r2SCAN predicts that SnRhSc [P-62m, #189] has a DOS at the Fermi level of 0.52 per eV per atom.

r2SCAN + SOC predicts that C34H22S4 [C2/m, #12] has a spin splitting of the valence band of 0.00 meV, an α (VB spin splitting) of 0.00 eV Å, a conduction-band spin splitting of 0.00 meV and a conduction-band spin-splitting constant α of 0.00 eV Å.

r2SCAN+rVV10 predicts that YB [R-3m, #166] has a real part of the relative permittivity at 633 nm of -2.3 and an ε_2 at 633 nm of 10.

r2SCAN predicts that moganite-type AlPO4 has an average Bader charge of Al of 2.60 e, an average Bader charge of P of 3.94 e and an average Bader charge of O of -1.64 e.

r2SCAN gives ordered BeSe0.5S0.5 [I-42d, #122] an electric field gradient (EFG) V_zz at sulfur nuclei of 0.58 ×10²¹ V/m², a η of the EFG at S of 0.00, a magnitude of the S quadrupole coupling constant of 0.971 MHz and a highest NQR transition frequency for S of 0.486 MHz.

r2SCAN predicts that AuRb3H6 [I4/mmm, #139] has an energy above hull (E_hull) of 32 meV atom⁻¹, a cohesion energy of 2.16 eV per atom, a calculated density of 3.76 g/cc and a formation enthalpy with spin-orbit coupling of -0.204 eV per atom.

r2SCAN+U predicts that chalcomenite (CuSeO3·2H2O) has a max. atomic-sphere spin moment m_s of 0.73 μB, a mean spin splitting ⟨ΔE_s⟩ of the filled bands (topmost 1 eV) of 0.016 eV, a splitting between spin-up and spin-down bands averaged over the bottom 1 eV of empty states of 0.004 eV and a ΔE (lowest non-altermagnetic order minus lowest altermagnetic order) of 1.6 meV per magnetic atom.

HSE06 gives Sn2OF2 [P42/nmc, #137] a calculated minimum vertical gap between the valence and conduction bands of 3.24 eV, a calculated band gap in the presence of spin-orbit coupling of 3.06 eV and a calculated minimum direct band gap with spin-orbit coupling of 3.23 eV.